InGa$_{2}$As$_{3}$ in Cc, In$_{Ga}$, 4a site (0.5, 0.25, -0.0), most favorable growth conditions for the defect
functional: r2SCAN+rVV10 with HSE06 band edges
formation energy with Fermi level at valence band top (charge 0): 0.08 eV

ordered InSb$_{0.5}$As$_{0.5}$ in I$\bar{4}$2d, V$_{In}$[0], In-rich conditions
functional: r2SCAN+rVV10
unrelaxed formation energy: 3.71 eV

wurtzite BeO, Cl diffusing interstitially, charge state +1
functional: RPA+ on HSE06's orbitals
remark: this method missed its lab check
migration barrier (within the (0 0 1) plane): 2.06 eV

TiW in Amm2, Ti and W on each other's sites, charge: 0
functional: DFT (r2SCAN)
energy to exchange two nearby atoms: 0.07 eV

SrSnBi in Cmcm
functional: r2SCAN+rVV10
volume: 34.2 Å³ per atom

Ca$_{4}$Si$_{2}$O$_{7}$F$_{2}$ in P2$_{1}$/c, F$_{i}$
functional: r2SCAN with HSE06 band edges
emission width at 300 K (electron capture at charge 0): 0.94 eV

CaTe2O5 in P21/c, self-trapped electron
functional: DFT (r2SCAN)
trapping energy: 0.93 eV
level below conduction band: 2.72 eV
distortion energy: 1.79 eV
hopping barrier: 0.59 eV

Zr2CoP in P21/m, (10-1) surface, ending in 2 Zr over CoP
functional: DFT (r2SCAN)
tensile surface stress averaged over directions: 1.8 N/m

eta-MgZn$_{2}$(10$\bar{1}$0) slab, top layer Mg$_{2}$Zn, then 2 Zn
functional: DFT (r2SCAN)
surface energy: 0.92 J/m²

Sr$_{3}$V$_{0.5}$Ti$_{1.5}$O$_{7}$ in I4/mmm, random solid solution
functional: r2SCAN+U
mean sizes of spin moments in atomic spheres (V): 0.75 μB

CuV$_{2}$O$_{6}$ in P$\bar{1}$
functional: DFT (r2SCAN)
energy above hull: 0.0 meV/atom
cohesive energy: 5.49 eV/atom
density: 3.93 g/cm³

Ce$_{2}$Pd$_{2}$Pb in P4/mbm
functional: DFT (r2SCAN)
net moment: 0.00 μB per atom